## trigonal PbCdSnTe3 [P3m1, no. 156]
PET-OMAD-S (machine-learned potential) results
remark: without LO-TO splitting
highest zone-center phonon frequency: 134 cm-1

## InGaAlAs3 [Cm]
HSE results
calculated band gap: 1.36 eV

## triclinic ordered LiZn0.5Cd0.5InSe3 [P1, no. 1]
r²SCAN results
mean electron effective mass: 0.18 m_e

## tetragonal SrCd4 [I4/mmm, no. 139]
r²SCAN results
lowest optical phonon at the zone centre (negative if imaginary): 50.37 cm⁻¹

## tetragonal MnAlSi [I4mm, no. 107]
HISS results
calculated smallest direct gap: 3.098 eV
shear modulus (Hill average): 172.7 GPa
Young's modulus (Hill average): 405.2 GPa
elastic constant C11: 381.8 GPa
elastic constant C12: 116.5 GPa
elastic constant C13: 132.0 GPa

## orthorhombic Li3Lu2ScPt3Sn3 [Imm2, no. 44]
HSE results
volume: 17.7 Å³/atom

## orthorhombic NiFe3 [Pmmm, no. 47]
r2SCAN+rVV10 results
density of states within about 0.2 eV of the Fermi level: 0.645 states/eV per atom
mean Fermi velocity: 4.066 10⁵ m/s
spin polarisation near the Fermi level: -59.32 %
largest spin moment on one atom: 2.972 μB

## MgThBr6 [C2/m]
optB86b-vdW results
mean electron effective mass: 1.48 m_e

## Na2SnTeO6 [R3], +2% uniaxial strain along [0001], other dimensions held
GGA-PBEsol results
static dielectric constant: 8.4

## WTiRu2C4 [Pmm2]
DFT-LDA results
density of states within about 0.2 eV of the Fermi level: 0.283 states/eV per atom

## tetragonal TiNiCo5 [P4/mmm, no. 123], fixed TiNiPt5 cell
PBEsol+DMFT results
calculated band gap: 0.00 eV

## hexagonal ordered Zn2PtIn0.5Al0.5 [P-6m2, no. 187]
r2SCAN+SOC results
calculated band gap: 0.00 eV

## MnCoSi4 [P4/mmm]
GGA-PBEsol results
density of states within about 0.2 eV of the Fermi level: 0.592 states/eV per atom
shear modulus (Hill average): 103.5 GPa
Young's modulus (Hill average): 262.0 GPa
elastic constant C11: 263.9 GPa
elastic constant C12: 140.0 GPa
elastic constant C13: 116.3 GPa

## monoclinic PoSe2 [C2/m, no. 12]
rVV10 results
formation energy: -0.06 eV/atom

## orthorhombic La2Ni8AlSi [Immm, no. 71]
SevenNet-0 (machine-learned potential) results
shear modulus (Hill average): 47.60 GPa
Young's modulus (Hill average): 126.9 GPa
Poisson's ratio (Hill average): 0.333
longitudinal speed of sound in a polycrystal: 5.011 km/s
transverse speed of sound in a polycrystal: 2.510 km/s
elastic Debye temperature: 342.2 K

## rhombohedral NaBiTe2 [R-3m, no. 166]
DFT-LDA results
calculated band gap: 0.96 eV